First-principles data

Formula	Space group	System	Functional	Remark	Result
Al(C2H5)(acac) adsorbed on Al-terminated Ni2Al3(10-11)	-	acac: acetylacetonate	optB88-vdW//rev-vdW-DF2	the same calculation in rev-vdW-DF2 missed its lab check	formation energy relative to Al(s), CH4(g), H2O(g) and H2(g) 2.07 eV
gaseous Rh(hfac)(CO)2	-	name: dicarbonyl(hexafluoroacetylacetonato)rhodium	G0W0@ωB97X-D3(BJ)//ωB97X-D3(BJ)	not checked against measurements	electron binding energy of occupied level 31, numbered downward from the highest with degenerate levels taken together 33.0 eV; electron binding energy of occupied level 32, numbered downward from the highest with degenerate levels taken together 35.6 eV; electron binding energy of occupied level 33, numbered downward from the highest with degenerate levels taken together 38.4 eV
MgCp2 adsorbed on bare InP(110)	-	coverage 0.68 per nm², intact	HSE06-D3//r2SCAN+rVV10	the same calculation in r2SCAN+rVV10 missed its lab check; partly dissociated, with a bond stretched by over 18%	binding energy to the surface (negative if bound) -1.47 eV
IGZO	R3m, #160	cobalt atom occupying a gallium lattice site, ordered supercell, q = 0, 2 unpaired spins, defect density 1e20 cm⁻³	HSE06 (partly with r2SCAN force constants) + T-matrix and Boltzmann transport	the same calculation in r2SCAN missed its lab check; leaves out scattering by the defect's spin or reorientation; the real, disordered material conducts heat much less well	average phonon-defect scattering rate at 1.5 THz due to force-constant changes only 0.096 ns⁻¹
dipalladium silicide	P-62m, #189	vacancy-mediated zirconium diffusion, on the Pd sublattice, in a pair with one Pd vacancy	DFT-r2SCAN	-	Bader charge of Zr in the lowest-energy configuration 1.71 e; Zr magnetic moment in the lowest-energy configuration 0 μB; relaxation volume in the lowest-energy state 0.6 Å^3; shortest Zr-Si distance in the lowest-energy state 2.81 Å; shortest Zr-Pd distance in the lowest-energy state 2.82 Å
2-atom Pd cluster on a free-standing MoS2 monolayer with 1/16 of the top-layer S atoms removed	-	putative global minimum, unreacted with the surface	DFT-PBEsol	the same calculation in r2SCAN+rVV10 missed its lab check; each separated part has a vacancy of its own; the flat form isn't level	cluster binding energy per atom vs. separated adatoms on the surface (positive = bound) -0.87 eV; single-atom removal energy, referenced to an isolated adatom on the surface -1.74 eV
diamond-cubic germanium	Fd-3m, #227	substitutional chromium dopant, neutral defect with 2 unpaired electrons	DFT-HSE06	from a small supercell, whose images affect the defect strongly	isotropic on-site force constant of Cr 9.3 eV/Å²
zinc-blende GaP	F-43m	W on Ga's site, charge +1, spin 1, about Td symmetry, nucleus: Ga with 4 P at 2.36 to 2.37 Å, 7.71 Å from the atom with the most spin, mean of 12 alike	PBEsol on HSE06 geometries	-	∫(ρ↑ − ρ↓) dV over the atom's Voronoi cell 0.002 electrons
amorphous oxide with a metal composition of In:Ga:Zn = 1:3:6	-	Zn atom (bonded to 4 O; 3.97 Å from the defect) at an O vacancy (charge 0; the missing O was bonded to 1 Ga and 2 Zn; nearest metals Zn at 1.3 Å, Ga at 1.6 Å, Ga at 2.8 Å, Zn at 2.9 Å and Zn at 3.4 Å)	HSE06 on r2SCAN geometries	such values missed their lab check; a learned potential made the glass	C_Q (e²qQ/h) of ⁶⁷Zn 46.8 MHz
Ge dangling bond (backed by three O) with added Cl near the interface of nitrided GeO2 on Ge(001)	-	a-GeO2 side of interface 1, d = 5.1 Å	HISS	one site in one model; the site was built around H, so may be tight; a lower structure may be missing; not checked against measurements	binding energy Eb referenced to an isolated Cl atom, positive for a bound state, with the defect charge unchanged at 0 3.83 eV; Eb vs. free Cl atom (EF at Ge midgap, positive if bound) 3.83 eV; dissociation energy to release a free Cl atom with the Fermi level at the CBM of Ge (positive if bound) 3.61 eV
zinc substituting for aluminum near the interface of amorphous Al2O3 on amorphous InGa3Zn2O8	-	within a-Al2O3, 0.2 Å beyond interface 2, first shell of 4 O	HISS	one site in one model; involves a charge at which the stack's own anions bond to each other; the same calculation in HSE06 missed its lab check	Fermi level above the amorphous InGa3Zn2O8 VBM at which charge states +1 and -1 have equal formation energy 2.00 eV
monoclinic hafnium(IV) oxide	-	barium–tin defect pair (Ba_Hf–Sn_Hf), lowest-energy configuration for each charge state	DD-r2SCAN	not checked against measurements	trap level Et − Ev (1-/2-) 2.22 eV; dε(-1/-2)/dP, referenced to the VBM 17 meV/GPa; pressure coefficient of EC − ε(-1/-2) -9 meV/GPa
beta-gallium sesquioxide	-	sulfur–oxygen defect pair (S_O–O_i), q = 0, 3-coordinate O site, point group Cs	RPBE at r2SCAN's lattice	-	bond length r(O–S) in the defect centre 1.560 Å
pristine Al(100) after an uptake of 18.9 F atoms nm⁻²	-	recoil ejection of F from the surface, single recoil event of 9.075 eV, F knocked outward at 0° to the surface normal, starting 0.01 Å below the highest atom, 1 F-Al bond to the substrate, 1.27 nm² supercell at 0 K	r2SCAN molecular dynamics	-	backward pull on the F atom 5.75 fs into the trajectory 3.83 eV/Å; backward pull on the F atom 12.21 fs into the trajectory 3.75 eV/Å; backward pull on the F atom 18.4 fs into the trajectory 3.17 eV/Å; backward pull on the F atom 27.13 fs into the trajectory 2.11 eV/Å; backward pull on the F atom 37.36 fs into the trajectory 1.18 eV/Å; backward pull on the F atom 50.8 fs into the trajectory 0.47 eV/Å
a-InZnO (In:Zn = 1:5)	-	O atom (bonded to 4 Zn; 3.81 Å from the defect) at interstitial H (charge -1; as a hydroxyl; nearest metals Zn at 2.3 Å, Zn at 2.3 Å, Zn at 2.6 Å, In at 2.6 Å and In at 2.6 Å)	DFT-r2SCAN	such values missed their lab check; a learned potential made the glass; metals trap two of the electrons, and in HSE06 such forms are almost never as stable as charge +1; the sign means little, as η is near 1	¹⁷O NMR quadrupolar coupling parameter C_Q -2.18 MHz; quadrupolar asymmetry parameter ηQ 0.92
amorphous oxide with a metal composition of In:Ga:Zn = 1:3:2	-	O atom (bonded to 3 Ga; 3.00 Å from the defect) at an O vacancy holding one H (charge +1; as H on metal; the missing O was bonded to 2 Ga and 1 Zn; nearest metals Ga at 1.8 Å, Ga at 1.9 Å, Zn at 2.2 Å, Ga at 2.9 Å and Zn at 3.4 Å)	DFT-r2SCAN	not checked against measurements; a learned potential made the glass; without the cell's charged background, about 0.2 eV higher per unit of positive charge; with the core hole its sign may differ	O 1s binding energy shift in the initial-state approximation, relative to the O mean in the pristine film 0.73 eV; O 1s binding energy shift without final-state effects, relative to the same atom in the absence of the defect 0.11 eV
amorphous oxide with a metal composition of In:Ga:Zn = 3:2:1	-	O atom (bonded to 2 In, 1 Ga and 1 Zn; 3.97 Å from the defect) at an O vacancy holding one H (charge +1; as H on metal; the missing O was bonded to 2 In and 1 Ga; nearest metals In at 1.9 Å, In at 2.1 Å, Ga at 2.7 Å, Ga at 3.1 Å and Ga at 3.4 Å)	LAK on r2SCAN geometries	such values missed their lab check; a learned potential made the glass	¹⁷O NMR quadrupolar coupling parameter C_Q -2.78 MHz
β-Si3N4(0001) with 6.0 NH2 and 6.0 NH per nm²	-	reaction N-H* + W(NtBu)2(NMe2)2 → N-W(NtBu)(NHtBu)(NMe2)2* (addition across a double bond), 1.50 nm² cell	r2SCAN+rVV10	-	outward dipole moment change of the cell, from the pre-step surface to the adsorbed products 0.06 e Å
α-cristobalite SiO2(101) with 4.9 single silanols per nm²	-	band of the C-H stretch of CH bonded to two C and Ir (mixed with the antisymmetric C-H stretch of CH2 bonded to two C; 5 modes per cell) at the reacting site after the step O-H* + Ir(EtCp)(cod) → O-Ir(cod)* + EtCpH (cod = 1,5-cyclooctadiene), 1.6 nm² cell	r2SCAN+rVV10	not checked against measurements; the product may have lower forms	integrated IR absorption intensity per cell, polarised along the surface normal 13 km/mol
an O vacancy holding one H in amorphous In-Ge oxide (In:Ge = 5:1)	-	mean over 3 sites with 2 In + 1 Ge around the site, Fermi level at the conduction band minimum, against ½O2 and ½H2	DFT-HSE06	a learned potential made the glass; not checked against measurements; some of its traps are shallow in r2SCAN, and may ionise in a larger cell	E_f (q = -1) 4.01 eV
Nb at an Ru site in a-Ru37Ta37N26	-	site average	RPBE on r2SCAN geometries	not checked against measurements; a learned potential made the glass; only 1 site gave a value; sites were chosen for an easy hop of the host's atom	E_bind to an adjacent Ru vacancy (> 0 for attraction) 0.00 eV
the reaction RhCl(CO)2* → RhCl(CO)* + CO* on Al/Rh-terminated RhAl(110) precovered with 5.9 CH3 per nm²	-	1.01 nm² cell	r2SCAN+rVV10//rev-vdW-DF2	the same calculation in rev-vdW-DF2 missed its lab check on clean surfaces' barriers; any barrier to entering the layer is left out	transition-state energy relative to the gas-phase reactant -2.68 eV
amorphous oxide with a metal composition of In:Ga:Zn = 4:1:1	-	O atom (of a hydroxyl; neighbours In at 2.21 Å (which has 6 O), In at 2.25 Å (6 O), In at 2.30 Å (6 O); H at 1.018 Å; 1.02 Å from the defect) at interstitial H (charge +1; as a hydroxyl; nearest metals In at 2.5 Å, In at 2.6 Å, In at 2.6 Å, In at 2.7 Å and Ga at 2.8 Å), broadening = 1 eV, energy calibrated to expt. ZnO peak	r2SCAN with a full core hole	such values missed their lab check; a learned potential made the glass	O K-edge absorption threshold (taken at a cross-section of 0.25 Mb) 533.11 eV; center of mass of the O K-edge XAS spectrum between 528 and 548 eV 539.09 eV; 1st peak energy in O K-XANES (of 2 peaks) 534.8 eV; energy of the 2nd of 2 peaks in the O K-edge XANES 539.3 eV
a-InZnO (In:Zn = 1:1)	-	O atom (bonded to 2 In and 2 Zn; 3.26 Å from the defect) at interstitial H (charge -1; as H on metal; nearest metals Zn at 1.6 Å, In at 2.0 Å, Zn at 2.4 Å, Zn at 2.7 Å and Zn at 3.1 Å)	HSE06 on r2SCAN geometries	such values missed their lab check; a learned potential made the glass; usually not the lowest form at this charge; includes a lasting rearrangement of the glass	¹⁷O NMR quadrupolar coupling parameter C_Q 2.17 MHz